First-principles data

## a-Ga-Zn-O (cation ratio Ga:Zn = 1:1), O atom (bonded to 2 Ga and 1 Zn; 2.53 Å from the defect) at an O vacancy with one H 2.4 Å away (charge -1; as H on metal; the missing O was bonded to 1 Ga and 2 Zn; the metals nearest to the vacant site are Ga at 1.4 Å, Zn at 1.6 Å, Zn at 1.7 Å, Ga at 3.3 Å and Ga at 3.4 Å)
LAK on r2SCAN geometries results
remark: such values missed their lab check; a learned potential made the glass; metals trap two of the electrons
¹⁷O quadrupole coupling C_Q (eQV_zz/h): 3.15 MHz

## PSG with a 1:8 P:Si atomic ratio (modeled as Si32P4O74), reaction P=O + HCl → P(Cl)-OH of one molecule with one P=O bond, one reaction site chosen for a low transition state: 1.45 Å double bond, attacked P 4-fold coordinated by O, doubly bonded O coordinated to 1 P
r2SCAN+rVV10 results
remark: this method missed its lab check on reaction energies; the glass is a bond-switching model
ΔE_r with respect to the isolated gas molecule and the empty glass host (exothermic if < 0): 0.65 eV

## wurtzite aluminum nitride, Ti_{Al}-Mg_{Al} complex, charge +1, spin 1/2, about Cs symmetry, nucleus: Al with 4 N at 1.87 to 1.91 Å, 1.91 Å from the atom with the most spin
PBEsol on HSE06 geometries results
²⁷Al quadrupolar coupling constant: 4.34 MHz
spin-up minus spin-down electron count in the atom's Voronoi cell: 0.002 electrons

## Tm-doped monoclinic ZrO2 (P21/c) with Tm on 18.8% of cation sites and charge-compensating vacancies on 4.69% of O sites, zero external stress, random alloy modelled by one Zr26Tm6O61 SQS
DFT (PBEsol) results
remark: not checked against measurements; the polar phase is strongly distorted; the monoclinic phase is strongly distorted
energy relative to the polar orthorhombic Pca2_1 phase: -20.8 meV per formula unit

## Ti2AlC [#194], migration of the nickel interstitial
r2SCAN meta-GGA results
remark: not checked against measurements
in-plane migration barrier, (001) plane: 0.69 eV
upper bound on the 3D migration barrier: 5.90 eV
formation energy of the highest transition state for Ni migration, referenced to bulk Ni: 0.65 eV

## zinc-blende indium arsenide [#216], Nb_{In} center, defect charge +1, spin moment 1 μ_B, 1×10²⁰ defects per cm³, phonon-electron scattering not included
r2SCAN + T-matrix and Boltzmann transport results
remark: this method missed its lab check on dopants that give free carriers; leaves out scattering by the defect's spin or reorientation; the host's gap nearly or wholly closes in this functional; sensitive to a small gap between the defect's levels
avg. phonon-defect scattering rate (ΔM only, f = 0.5 THz): 0.0024 ns⁻¹
avg. phonon-defect scattering rate (ΔM only, f = 1 THz): 0.065 ns⁻¹
avg. phonon-defect scattering rate (ΔM only, f = 1.5 THz): 1.3 ns⁻¹
avg. phonon-defect scattering rate (ΔM only, f = 2 THz): 2.3 ns⁻¹

## diffusion of the pair of substitutional Ni and a vacancy on Si sites in bulk C11b WSi2
RPBE results
remark: not checked against measurements
activation barrier for migration: 0.47 eV

## quartz (silica) [#154], Zr_{Si}-S_{O} complex, N↑ − N↓ equivalent to 0 μB at q = +2 and 1 μB at q = +1, higher-lying local minimum at q = +1
r2SCAN meta-GGA results
remark: it has rearranged away from the named sites; this method missed its lab check
transition level ε(2+/1+) measured from the VBM: 0.54 eV
transition level ε(2+/1+) measured down from the CBM: 6.06 eV